Simulation summary

[optPBE-vdW] MgLaGa2 (P4/mmm): incompressibility = 49 GPa
[GGA-PBEsol] Sn4GeSi3 (Pmm2): incompressibility = 57 GPa